Computed values

- one N atom replacing one O atom in amorphous In-Ga oxide (In:Ga atomic ratio 2:1), O site originally coordinated by two Ga (1.85, 1.87 Å) and one In (2.30 Å), Fermi level at the CBM, referenced to ½N2 and ½O2: r²SCAN (remark: a learned potential made the glass; not checked against measurements, and a related check on crystals missed; one site in one model; may include the glass's own relaxation) E_form, charge state +1 4.98 eV, E_form, charge state -1 4.41 eV